First-principles data

When NiAl (Pm-3m) (in tension along [210], other stresses relaxed) is calculated with r2SCAN (remark: past the first instability in r2SCAN), the shortest Ni-Ni distance (among the unstrained crystal's neighbours, at the highest stress) is 2.57 Å, the longest Ni-Ni distance (among the unstrained crystal's neighbours, at the highest stress) is 4.01 Å, the shortest Al-Al distance (among the unstrained crystal's neighbours, at the highest stress) is 2.57 Å, the longest Al-Al distance (among the unstrained crystal's neighbours, at the highest stress) is 4.01 Å, the shortest Ni-Al distance (among the unstrained crystal's neighbours, at the highest stress) is 2.51 Å and the longest Ni-Al distance (among the unstrained crystal's neighbours, at the highest stress) is 2.92 Å.